Simulation summary

formula; system; theory; remark; ¹¹⁵In nuclear quadrupole coupling constant (C_Q) [MHz]; electric field gradient asymmetry parameter
low-density amorphous InGaZnO4 (5.24 g/cm³); "In atom (with a share of the trapped electrons; neighbours O at 2.20 and 2.57 Å; nearest metal In at 3.46 Å; 2.91 Å from the defect) at interstitial H (charge -1; as a hydroxyl; nearest metals Zn at 2.4 Å, Zn at 2.4 Å, Ga at 2.6 Å, In at 2.9 Å and In at 3.5 Å)"; HSE06 on r2SCAN geometries; "such values missed their lab check, which had only other elements; a learned potential made the glass; it may ionize in a larger cell; metals trap two of the electrons, and in HSE06 such forms are almost never as stable as charge +1"; -365; 0.27